Computed values

We ran revPBE on ZrV3Si2Ge2 (Pm, no. 6) (at the lattice parameters of ZrTi3Si2Ge2) and found that its magnetization M is 0.31 μ_B/atom.
When GdCu8P4 (I4/m, no. 87) is calculated with PBE+U, the magnetization M is 0.54 μ_B/atom.
When IrCo2Ga3 (P4/mmm) (at 6 GPa) is calculated with PBEsol, the magnetization M is 0.09 μ_B/atom.
We ran WC on Fe3C (Pnma) and found that its magnetization M is 1.22 μ_B/atom. Experimentally, Fe3C (Pnma) has a saturation moment per atom of 1.2 μB (cementite, 291 K, average per Fe atom at 18 C).
When an ultrathin sheet of MnSb2F12 (εyy = +1.5%, other strain components zero, y in-plane and ⊥ shortest lattice vector) is calculated with HSE03, the magnetization M is 0.33 μ_B/atom.
When Cs2CrS2 (Ibam, no. 72) is calculated with LDA, the magnetization M is 0.80 μ_B/atom.
When Co3Cu2 (P3m1, no. 156) (under biaxial strain of +2% in the (0001) plane) is calculated with PBE, the magnetization M is 0.96 μ_B/atom.
We ran LDA on Mo3VS4Se4 (P3m1, no. 156) (under biaxial strain of +0.5% in the (0001) plane) and found that its magnetization M is 0.03 μ_B/atom.
We ran PBE on SrCo2O3 (Cmmm, no. 65) (under biaxial strain of -1.6% in the (010) plane) and found that its magnetization M is 0.44 μ_B/atom.
When B2 GdCu (at 4 GPa) is calculated with PBE, the magnetization M is 3.56 μ_B/atom.
When FeInO3 (R32, no. 155) (at 4 GPa) is calculated with PBE, the magnetization M is 0.00 μ_B/atom.
We ran PBE on VTaO4 (Cmc21) and found that its magnetization M is 0.33 μ_B/atom.
When Ba3V2IrO9 (P6_3/mmc, no. 194) is calculated with r2SCAN, the magnetization M is 0.00 μ_B/atom.
When Sr3Fe2O5Br2 (I4/mmm) (+0.5% biaxial strain in the (001) plane) is calculated with optB88-vdW (remark: not the ground state), the magnetization M is 0.65 μ_B/atom.
When MnVO3F (Cmcm, no. 63) is calculated with r2SCAN, the magnetization M is 0.83 μ_B/atom.
When RuNbO4 (Cmmm, no. 65) is calculated with r2SCAN, the magnetization M is 0.18 μ_B/atom.